DFT results

## Cr3ZnB [P-4m2]
r²SCAN results
theoretical density: 6.83 g cm⁻³
energy relative to competing phases: 62 meV per atom
crystal binding energy relative to isolated atoms: 3.77 eV/atom
DOS at the Fermi level: 0.33 per eV per atom

## Ta₂RuAu [P4/nmm]
r²SCAN results
theoretical density: 16.35 g cm⁻³
energy relative to competing phases: 48 meV per atom
crystal binding energy relative to isolated atoms: 6.65 eV/atom
DOS at the Fermi level: 0.59 per eV per atom